DFT results

HSE predicts that a (0 0 1) slab of VCoO4 (C2/m, monoclinic) (d_slab = 5.9 Å) has a magnetic moment per atom of 0.33 μ_B/atom.
GGA-PBEsol gives the (001) surface of Cr4AlTe8 (F-43m) (11.1 Å film) a magnetic moment per atom of 0.84 μ_B/atom.
rev-vdW-DF2 gives a free-standing 2D crystal of CdCl2-type CoCl2 (layer count 1) a magnetic moment per atom of 1.00 μ_B/atom.
r2SCAN+rVV10 predicts that FeCo3Pd2 (P-3m1) has a magnetic moment per atom of 1.54 μ_B/atom.
vdW-DF-cx predicts that Co4Fe4Si3Ge (Pm, monoclinic) has a magnetic moment per atom of 0.86 μ_B/atom.
r2SCAN+rVV10 predicts that a (0 1 0) slab of Pd7Cr3 (C2/m, monoclinic) (d_slab = 7.7 Å) (remark: not the ground state) has a magnetic moment per atom of 1.14 μ_B/atom.
r²SCAN predicts that a (11-20) slab of NiRh3Ru4 (P-6m2, hexagonal) (d_slab = 6.7 Å) has a magnetic moment per atom of 0.44 μ_B/atom.
r²SCAN predicts that a (0 1 0) slab of Gd2Si2O7 (P21/c, monoclinic) (d_slab = 11.0 Å) has a magnetic moment per atom of 1.27 μ_B/atom.
vdW-DF-C09 gives a (100)-oriented film of Ga2ZnV (thickness ≈ 9 Å, Nb substituted for the outermost V) a magnetic moment per atom of 0.03 μ_B/atom.
GGA-PBEsol predicts that AlNiO4 (Pmmm, orthorhombic) has a magnetic moment per atom of 0.21 μ_B/atom.
r2SCAN+rVV10 gives a free-standing 2D crystal of MoAg2Br6 (R-3, rhombohedral) (2-layer slab) a magnetic moment per atom of 0.22 μ_B/atom.
GGA-PBEsol gives Ru4VSi3 (P4/mmm, tetragonal) a magnetic moment per atom of 0.12 μ_B/atom.
rVV10 predicts that a sheet of CrGaSe3 (Cmc21) (1 layer) has a magnetic moment per atom of 0.60 μ_B/atom.
GGA-PBEsol gives a (11-20) slab of Ni5Fe2 (R-3m, rhombohedral) (d_slab = 6.1 Å) a magnetic moment per atom of 1.28 μ_B/atom.
r²SCAN predicts that a (11-20) slab of Ni3Pt3Fe (R3m, rhombohedral) (d_slab = 6.6 Å) has a magnetic moment per atom of 0.99 μ_B/atom.
r²SCAN predicts that NpAsTe (P4/nmm, tetragonal) has a magnetic moment per atom of 1.19 μ_B/atom.
N12 gives a (1 0 0) slab of Al2Fe8Si (C2/m, monoclinic) (d_slab = 15.0 Å) a magnetic moment per atom of 1.29 μ_B/atom.
AM05 gives the (100) surface of RhCo2 (P4/nmm) (5.2 Å film) a magnetic moment per atom of 1.39 μ_B/atom.
PBEsol+SOC gives Au2Pt3Cr3 (Cmmm, orthorhombic) (remark: not the ground state) a magnetic moment per atom of 1.35 μ_B/atom.
r2SCAN+rVV10 gives the (0001) surface of PtNi2Cu3 (R-3m) (12.5 Å film) a magnetic moment per atom of 0.25 μ_B/atom.
DFT-LDA gives NiYb2BaO5 (Immm, orthorhombic) a magnetic moment per atom of 0.30 μ_B/atom.
optPBE-vdW predicts that the (010) surface of La2NiTiO6 (P21/c) (8.3 Å film) has a magnetic moment per atom of 0.20 μ_B/atom.
r²SCAN predicts that the (110) surface of TiCo3Al2 (P4/mmm) (4.1 Å film) has a magnetic moment per atom of 0.31 μ_B/atom.
HSE predicts that Co2Ge3O8 (C2/m) has a magnetic moment per atom of 0.46 μ_B/atom.
optPBE-vdW predicts that a (100)-oriented film of NiSr2O3Cl (thickness ≈ 8 Å, Mn substituted for the outermost Ni) has a magnetic moment per atom of 0.36 μ_B/atom.
r2SCAN+rVV10 gives MnCrY2O6 (P21/c, monoclinic) (remark: not the ground state) a magnetic moment per atom of 0.70 μ_B/atom.
GGA-PBEsol gives a (100)-oriented film of SnRu2Mg2 (~10 Å thick, indexed on the ordered crystal's axes, outermost Mg replaced by Ag) a magnetic moment per atom of 0.10 μ_B/atom.
HSE gives a (0 0 1) slab of VTi2O6 (Pnnm, orthorhombic) (d_slab = 12.4 Å) a magnetic moment per atom of 0.11 μ_B/atom.
r²SCAN gives a (1 1 0) slab of Ni8Fe3 (C2/m, monoclinic) (d_slab = 9.5 Å) a magnetic moment per atom of 1.37 μ_B/atom.
r²SCAN gives ReLi2I6 (P-31m, trigonal) (remark: not the ground state) a magnetic moment per atom of 0.33 μ_B/atom.
r2SCAN+rVV10 predicts that Rh4Co (R-3m) has a magnetic moment per atom of 0.53 μ_B/atom.
HISS predicts that ReZnF6 (R-3, rhombohedral) has a magnetic moment per atom of 0.38 μ_B/atom.